Relaxed structures from a DFT study of S on P's site at the P core of the 30° Shockley partial in GaP (F-43m)

They can include metastable forms and reference structures, such as a clean host or a free molecule. Learned potentials proposed many of the starting structures, and made any amorphous part.

The defect in the dipole's cell (Ga288P287S, charge -3), relaxed in r2SCAN:
576
Lattice="20.6184 -18.908 0.9328 19.5518 18.908 -0.8187 0 0 15.4207" pbc="T T T"
P 12.017 9.041 -0.339
Ga 27.631 9.861 -0.275
P 16.533 5.892 -0.174
Ga 25.445 6.689 -0.195
P 18.744 9.035 -0.153
P 25.42 9.044 -0.198
Ga 14.259 9.821 -0.22
P 14.284 12.189 -0.193
Ga 16.584 3.529 -0.113
Ga 23.288 3.537 -0.092
P 23.228 5.895 -0.143
Ga 18.762 6.674 -0.142
Ga 20.973 9.824 -0.146
P 20.981 12.183 -0.109
Ga 16.527 12.969 -0.12
Ga 23.209 12.979 -0.138
P 23.242 15.334 -0.058
Ga 14.526 0.378 0.026
P 16.585 15.33 -0.034
Ga 18.828 16.131 -0.005
P 12.339 -0.429 0.07
Ga 12.45 -2.78 0.235
Ga 25.825 -2.748 0.23
P 28.169 -6.674 0.394
Ga 10.295 -5.937 0.413
P 10.266 -3.602 0.389
P 30.424 -3.448 0.391
Ga 30.408 -5.838 0.484
P 8.074 -6.71 0.575
Ga 5.917 -2.768 0.709
Ga 32.692 -2.7 0.831
P 6.053 -0.415 0.954
Ga 3.87 0.388 0.952
P 39.603 -0.409 1.081
Ga 37.417 0.398 1.13
P 32.863 -0.353 1.232
P 4.085 2.755 1.186
Ga 6.37 3.49 1.293
Ga 33.165 3.608 1.444
P 6.401 5.872 1.361
P 33.203 5.956 1.476
Ga 8.651 6.644 1.512
P 10.959 2.669 1.645
P 30.952 2.89 1.61
Ga 28.761 6.742 1.609
P 28.747 9.084 1.628
Ga 10.894 9.854 1.563
Ga 13.193 3.498 1.735
P 13.155 5.873 1.662
P 26.562 5.908 1.724
Ga 15.391 6.665 1.739
P 15.384 9.033 1.72
Ga 24.309 9.829 1.74
P 17.728 2.747 1.834
P 24.406 2.75 1.84
Ga 19.946 3.532 1.846
Ga 26.614 3.547 1.777
P 19.889 5.891 1.792
Ga 22.111 6.679 1.785
P 22.087 9.037 1.777
Ga 17.62 9.818 1.772
P 17.638 12.181 1.808
P 24.306 12.182 1.776
Ga 19.872 12.972 1.828
S 9.129 -0.602 1.933
P 28.884 -0.39 1.883
Ga 24.531 0.39 1.937
P 19.919 15.332 1.91
Ga 22.154 16.136 1.892
P 15.662 -0.402 1.968
P 22.322 -0.404 1.971
Ga 11.238 0.33 1.997
Ga 17.859 0.389 1.957
P 18.007 -16.141 2.129
Ga 20.238 -15.348 2.107
P 20.234 -3.545 2.1
Ga 15.77 -2.76 2.098
Ga 22.455 -2.762 2.107
P 20.3 -12.984 2.175
Ga 15.868 -12.178 2.222
Ga 22.538 -12.204 2.195
P 15.871 -9.824 2.238
P 22.554 -9.839 2.212
Ga 18.092 -9.043 2.202
P 18.069 -6.685 2.177
P 24.781 -6.698 2.228
Ga 13.614 -5.912 2.228
Ga 20.291 -5.904 2.169
P 13.573 -3.561 2.162
P 26.972 -3.538 2.2
Ga 29.202 -2.709 2.241
Ga 30.936 0.632 2.243
Ga 11.423 -9.062 2.334
Ga 24.794 -9.066 2.266
P 11.409 -6.723 2.324
Ga 27.016 -5.902 2.295
P 29.283 -9.873 2.401
P 31.532 -6.669 2.447
Ga 9.196 -2.877 2.365
Ga 6.974 -5.931 2.53
P 6.973 -3.587 2.612
Ga 33.784 -5.912 2.657
P 33.834 -3.548 2.741
Ga 36.102 -2.778 2.835
P 2.721 -0.404 2.853
Ga 0.533 0.398 2.915
P 36.324 -0.418 3.042
Ga 7.214 0.303 2.978
Ga 34.137 0.363 3.134
P 7.519 2.669 3.232
P 34.247 2.754 3.329
Ga 32.097 6.742 3.419
Ga 9.792 3.424 3.527
Ga 29.886 3.706 3.549
P 9.778 5.827 3.472
P 29.859 6.028 3.539
P 12.016 9.04 3.516
Ga 12.011 6.655 3.566
Ga 14.257 9.825 3.636
Ga 27.636 9.849 3.578
P 14.362 2.738 3.698
P 27.727 2.763 3.698
Ga 16.584 3.528 3.742
P 16.532 5.891 3.681
P 23.231 5.894 3.71
Ga 18.761 6.673 3.713
Ga 25.448 6.691 3.658
P 18.743 9.034 3.702
P 25.421 9.044 3.657
Ga 20.972 9.823 3.709
P 14.279 12.195 3.664
P 20.979 12.18 3.745
Ga 16.523 12.972 3.739
Ga 23.206 12.977 3.72
Ga 27.8 0.379 3.826
P 21.074 2.745 3.784
Ga 23.286 3.535 3.761
P 16.576 15.333 3.83
P 23.238 15.329 3.796
P 12.342 -0.426 3.949
P 18.989 -0.399 3.897
P 25.606 -0.404 3.902
Ga 14.526 0.378 3.876
Ga 21.196 0.386 3.885
Ga 18.821 16.133 3.853
P 21.339 -16.141 4.026
P 16.894 -3.543 4.035
Ga 19.104 -2.757 4.014
Ga 23.594 -15.359 4.051
Ga 16.905 -15.348 4.073
P 16.965 -12.983 4.135
P 23.651 -12.991 4.124
Ga 19.191 -12.198 4.109
P 19.204 -9.835 4.128
Ga 21.433 -9.054 4.134
P 21.415 -6.692 4.107
Ga 16.947 -5.899 4.102
Ga 23.646 -5.914 4.138
P 23.589 -3.553 4.059
Ga 12.455 -2.782 4.09
Ga 25.816 -2.756 4.093
Ga 25.906 -12.235 4.21
P 25.924 -9.855 4.208
Ga 14.757 -9.038 4.173
P 14.734 -6.687 4.153
P 28.172 -6.674 4.248
P 30.436 -3.446 4.242
P 12.541 -9.824 4.251
Ga 28.164 -9.059 4.304
Ga 10.303 -5.954 4.267
Ga 30.411 -5.837 4.337
P 10.284 -3.624 4.281
P 8.078 -6.718 4.433
Ga 5.906 -2.756 4.587
Ga 32.726 -2.733 4.674
Ga 31.001 0.629 4.724
Ga 3.849 0.379 4.795
P 6.017 -0.419 4.851
P 39.581 -0.406 4.945
Ga 37.383 0.396 5.009
P 4.084 2.746 5.04
P 33.046 -0.411 5.079
Ga 6.379 3.457 5.16
P 6.405 5.852 5.211
Ga 33.184 3.614 5.275
P 33.21 5.96 5.324
P 30.986 2.875 5.426
Ga 8.65 6.639 5.369
Ga 10.893 9.853 5.418
P 10.98 2.674 5.511
P 13.161 5.882 5.518
Ga 28.757 6.751 5.492
P 28.746 9.09 5.497
P 9.045 -0.55 5.584
Ga 13.194 3.508 5.595
Ga 26.606 3.552 5.613
P 19.888 5.89 5.647
P 26.558 5.912 5.58
Ga 15.394 6.67 5.594
Ga 22.111 6.677 5.638
P 15.387 9.037 5.573
P 22.084 9.034 5.632
Ga 17.622 9.819 5.627
Ga 24.306 9.826 5.596
P 24.303 12.176 5.631
P 29.059 -0.34 5.729
P 17.728 2.748 5.689
P 24.4 2.75 5.695
Ga 19.946 3.53 5.702
P 17.64 12.18 5.661
Ga 19.873 12.972 5.682
Ga 22.154 16.136 5.747
P 15.659 -0.401 5.821
P 22.302 -0.406 5.835
Ga 17.859 0.389 5.809
Ga 24.502 0.39 5.813
P 19.92 15.33 5.762
Ga 11.147 0.304 5.863
P 17.999 -16.141 5.987
Ga 20.234 -15.349 5.963
P 20.298 -12.985 6.03
P 18.068 -6.684 6.033
Ga 20.289 -5.904 6.025
P 13.571 -3.556 6.023
P 20.23 -3.546 5.956
Ga 15.767 -2.758 5.955
Ga 22.45 -2.764 5.964
Ga 15.872 -12.175 6.074
Ga 22.537 -12.204 6.05
P 15.872 -9.821 6.093
P 22.556 -9.837 6.067
Ga 24.797 -9.062 6.12
Ga 18.092 -9.041 6.057
P 24.788 -6.691 6.082
Ga 13.613 -5.907 6.085
Ga 27.025 -5.89 6.148
P 26.994 -3.521 6.052
Ga 29.231 -2.677 6.09
Ga 11.424 -9.061 6.195
P 11.411 -6.723 6.185
Ga 9.17 -2.76 6.213
P 29.282 -9.877 6.255
P 31.529 -6.669 6.303
Ga 6.968 -5.93 6.386
Ga 33.78 -5.911 6.521
P 6.976 -3.599 6.469
P 33.822 -3.545 6.618
Ga 36.085 -2.766 6.699
P 2.719 -0.405 6.706
Ga 0.54 0.398 6.764
P 36.257 -0.401 6.929
Ga 7.347 0.288 6.898
Ga 34.051 0.425 7.05
P 7.515 2.682 7.112
P 34.233 2.79 7.194
P 9.781 5.835 7.328
Ga 32.095 6.725 7.273
Ga 9.786 3.433 7.374
Ga 29.892 3.599 7.384
P 29.875 5.954 7.385
Ga 12.012 6.66 7.421
P 12.018 9.044 7.371
Ga 27.63 9.863 7.436
P 27.708 2.776 7.543
P 16.534 5.893 7.536
Ga 25.445 6.688 7.516
P 25.42 9.043 7.513
Ga 14.26 9.823 7.49
P 14.284 12.19 7.517
Ga 27.873 0.423 7.62
P 14.364 2.74 7.553
P 21.074 2.745 7.641
Ga 16.584 3.53 7.598
Ga 23.287 3.537 7.618
P 23.228 5.895 7.567
Ga 18.762 6.675 7.568
P 18.743 9.035 7.558
Ga 20.972 9.823 7.565
P 20.978 12.181 7.601
Ga 16.527 12.97 7.59
Ga 23.205 12.979 7.574
P 25.661 -0.393 7.729
Ga 14.521 0.379 7.732
Ga 21.185 0.385 7.747
P 16.584 15.33 7.676
P 23.236 15.331 7.652
Ga 18.826 16.131 7.705
P 12.344 -0.417 7.794
P 18.98 -0.4 7.755
P 21.341 -16.141 7.878
Ga 23.596 -15.359 7.901
Ga 16.904 -15.343 7.932
P 16.891 -3.544 7.891
P 23.596 -3.546 7.911
Ga 12.438 -2.769 7.947
Ga 19.1 -2.758 7.87
Ga 25.824 -2.748 7.94
P 16.963 -12.979 7.991
P 23.651 -12.991 7.977
Ga 19.19 -12.196 7.964
P 19.205 -9.832 7.983
Ga 21.434 -9.051 7.989
Ga 14.753 -9.043 8.029
P 14.731 -6.69 8.009
P 21.417 -6.689 7.961
Ga 16.944 -5.901 7.958
Ga 23.649 -5.909 7.991
Ga 25.908 -12.239 8.057
P 25.924 -9.858 8.059
P 12.538 -9.837 8.107
P 28.169 -6.675 8.103
Ga 10.297 -5.934 8.119
P 10.266 -3.609 8.11
P 30.424 -3.449 8.101
Ga 28.164 -9.059 8.157
Ga 30.408 -5.838 8.194
P 8.075 -6.71 8.288
Ga 5.908 -2.756 8.433
Ga 32.693 -2.7 8.541
Ga 3.844 0.386 8.648
P 6.006 -0.413 8.695
P 39.6 -0.409 8.79
Ga 37.415 0.398 8.84
P 32.865 -0.353 8.944
P 4.082 2.754 8.895
Ga 6.373 3.484 9.013
P 6.401 5.872 9.069
Ga 33.165 3.608 9.155
P 33.202 5.957 9.188
Ga 8.65 6.646 9.222
P 30.952 2.89 9.321
Ga 28.761 6.743 9.32
P 28.747 9.084 9.338
Ga 10.895 9.856 9.273
P 9.05 -0.542 9.446
P 10.979 2.679 9.359
Ga 13.193 3.51 9.447
P 13.162 5.885 9.373
P 26.562 5.908 9.434
Ga 15.395 6.672 9.45
P 15.387 9.039 9.43
P 17.727 2.748 9.544
P 24.406 2.75 9.55
Ga 26.614 3.547 9.487
P 19.888 5.891 9.503
Ga 22.11 6.678 9.495
P 22.085 9.034 9.488
Ga 17.622 9.822 9.483
Ga 24.306 9.828 9.45
P 17.638 12.184 9.519
P 24.303 12.177 9.485
Ga 19.872 12.974 9.538
P 28.885 -0.389 9.593
Ga 24.53 0.39 9.647
Ga 19.945 3.531 9.557
P 19.917 15.333 9.62
Ga 22.151 16.139 9.601
P 15.658 -0.4 9.678
P 22.32 -0.404 9.681
Ga 11.155 0.31 9.706
Ga 17.855 0.388 9.668
P 18.006 -16.141 9.838
Ga 20.237 -15.347 9.815
P 20.233 -3.544 9.811
Ga 15.762 -2.757 9.81
Ga 22.454 -2.762 9.818
P 20.3 -12.984 9.884
Ga 15.867 -12.178 9.933
Ga 22.537 -12.204 9.903
P 15.87 -9.823 9.949
P 22.554 -9.838 9.921
Ga 18.091 -9.042 9.912
P 18.068 -6.684 9.888
P 24.782 -6.698 9.935
Ga 13.609 -5.904 9.939
Ga 20.29 -5.904 9.88
P 13.565 -3.554 9.875
P 26.972 -3.538 9.91
Ga 11.422 -9.057 10.045
Ga 24.795 -9.066 9.971
P 11.406 -6.719 10.035
Ga 27.016 -5.902 10.004
Ga 29.203 -2.709 9.951
Ga 30.937 0.632 9.953
P 29.283 -9.871 10.11
Ga 9.173 -2.76 10.052
P 31.533 -6.667 10.157
Ga 6.968 -5.926 10.241
P 6.977 -3.596 10.32
Ga 33.785 -5.911 10.367
P 33.835 -3.547 10.452
Ga 36.103 -2.777 10.546
P 2.709 -0.401 10.562
Ga 0.526 0.398 10.627
Ga 7.312 0.301 10.702
P 36.327 -0.418 10.755
Ga 34.139 0.363 10.846
P 7.506 2.69 10.958
P 34.247 2.754 11.04
Ga 32.096 6.744 11.131
Ga 9.781 3.434 11.218
P 9.78 5.836 11.181
P 29.859 6.029 11.249
P 12.018 9.046 11.227
Ga 29.887 3.706 11.259
Ga 12.012 6.661 11.274
Ga 14.259 9.828 11.346
Ga 27.636 9.849 11.288
P 14.364 2.74 11.406
P 27.728 2.763 11.408
P 16.534 5.893 11.391
P 23.231 5.893 11.421
Ga 18.762 6.674 11.423
Ga 25.448 6.691 11.368
P 18.744 9.035 11.412
P 25.42 9.044 11.366
Ga 20.972 9.824 11.419
P 14.28 12.198 11.375
Ga 23.206 12.979 11.427
Ga 27.8 0.379 11.536
P 21.073 2.745 11.495
Ga 16.584 3.53 11.453
Ga 23.286 3.534 11.472
P 20.98 12.182 11.455
Ga 16.524 12.974 11.45
P 16.578 15.335 11.542
P 23.239 15.333 11.504
P 12.339 -0.417 11.648
P 18.986 -0.399 11.608
P 25.606 -0.404 11.612
Ga 14.518 0.379 11.587
Ga 21.194 0.385 11.596
Ga 18.823 16.134 11.565
P 21.335 -16.14 11.735
P 16.891 -3.542 11.745
Ga 19.101 -2.757 11.725
Ga 23.589 -15.355 11.753
Ga 16.906 -15.348 11.783
P 16.966 -12.983 11.845
P 23.649 -12.988 11.832
Ga 19.191 -12.198 11.819
P 19.204 -9.835 11.838
Ga 21.434 -9.054 11.844
P 21.415 -6.692 11.817
Ga 16.945 -5.898 11.813
Ga 23.646 -5.915 11.847
P 23.59 -3.553 11.768
Ga 12.435 -2.768 11.799
Ga 25.816 -2.756 11.803
Ga 25.903 -12.225 11.912
P 25.922 -9.847 11.915
Ga 14.756 -9.036 11.884
P 14.731 -6.686 11.862
P 12.539 -9.82 11.963
Ga 28.165 -9.056 12.013
P 28.172 -6.672 11.958
Ga 10.296 -5.933 11.972
Ga 30.412 -5.836 12.048
P 10.263 -3.607 11.961
P 30.437 -3.445 11.952
P 8.078 -6.72 12.139
Ga 5.911 -2.759 12.281
Ga 32.727 -2.733 12.384
Ga 31.002 0.63 12.434
P 6.002 -0.408 12.524
Ga 3.84 0.392 12.497
P 39.587 -0.405 12.664
Ga 37.388 0.396 12.725
P 4.078 2.758 12.746
P 33.047 -0.411 12.79
Ga 6.364 3.499 12.852
P 6.397 5.881 12.921
Ga 33.185 3.614 12.986
P 33.21 5.96 13.034
P 30.987 2.875 13.137
Ga 8.65 6.646 13.075
Ga 10.894 9.856 13.129
P 10.978 2.684 13.208
P 13.162 5.885 13.227
Ga 28.757 6.751 13.203
P 28.745 9.091 13.207
Ga 13.194 3.511 13.299
Ga 26.606 3.552 13.324
P 26.558 5.912 13.291
Ga 15.395 6.672 13.303
Ga 22.111 6.677 13.349
P 15.388 9.038 13.284
P 22.084 9.034 13.342
Ga 17.624 9.82 13.337
Ga 24.306 9.826 13.305
P 24.302 12.176 13.339
P 9.054 -0.541 13.353
P 29.059 -0.339 13.439
P 17.727 2.747 13.4
P 24.4 2.75 13.405
Ga 19.946 3.53 13.412
P 19.888 5.89 13.358
P 17.642 12.181 13.372
Ga 19.876 12.974 13.392
P 15.657 -0.401 13.533
P 22.303 -0.407 13.545
Ga 17.857 0.388 13.522
Ga 24.502 0.39 13.523
P 19.925 15.333 13.474
Ga 22.16 16.139 13.455
Ga 11.153 0.322 13.553
P 18 -16.141 13.698
Ga 20.234 -15.349 13.673
P 20.299 -12.985 13.741
P 18.068 -6.685 13.743
Ga 20.29 -5.905 13.735
P 13.566 -3.556 13.726
P 20.231 -3.546 13.666
Ga 15.764 -2.758 13.665
Ga 22.451 -2.764 13.674
Ga 15.873 -12.175 13.784
Ga 22.537 -12.203 13.76
P 15.872 -9.822 13.802
P 22.556 -9.836 13.777
Ga 24.797 -9.06 13.83
Ga 18.093 -9.042 13.767
P 24.789 -6.69 13.792
Ga 13.611 -5.907 13.794
P 26.994 -3.52 13.763
Ga 29.231 -2.677 13.8
Ga 11.421 -9.053 13.906
P 11.404 -6.713 13.893
Ga 27.026 -5.89 13.859
Ga 9.167 -2.765 13.899
P 29.283 -9.872 13.966
P 31.53 -6.667 14.014
Ga 6.968 -5.933 14.088
Ga 33.78 -5.91 14.231
P 6.977 -3.601 14.168
P 33.823 -3.545 14.329
Ga 36.086 -2.765 14.411
P 2.74 -0.402 14.426
Ga 7.255 0.328 14.487
Ga 0.553 0.398 14.483
P 36.257 -0.4 14.641
Ga 34.052 0.425 14.761
P 7.491 2.7 14.797
P 34.234 2.79 14.904
P 9.776 5.831 15.038
Ga 32.095 6.725 14.982
Ga 9.77 3.43 15.06
Ga 29.892 3.599 15.094
P 29.876 5.954 15.096
Ga 12.01 6.656 15.129
Ga 27.874 0.423 15.331
P 14.362 2.738 15.26
P 27.708 2.776 15.254
P 25.661 -0.393 15.439
P 21.075 2.745 15.351
P 18.983 -0.401 15.466
Ga 21.187 0.385 15.457
P 21.342 -16.14 15.59
Ga 23.594 -15.357 15.61
Ga 16.905 -15.343 15.643
P 16.892 -3.546 15.599
P 23.596 -3.547 15.622
Ga 19.102 -2.759 15.58
P 16.964 -12.979 15.702
P 23.651 -12.989 15.689
Ga 19.191 -12.196 15.675
P 19.205 -9.833 15.693
Ga 21.435 -9.052 15.7
Ga 14.754 -9.045 15.738
P 14.732 -6.692 15.716
P 21.418 -6.689 15.672
Ga 16.945 -5.902 15.668
Ga 23.65 -5.91 15.702
Ga 25.904 -12.229 15.771
P 25.922 -9.851 15.773
P 12.538 -9.836 15.815
Ga 28.164 -9.058 15.868
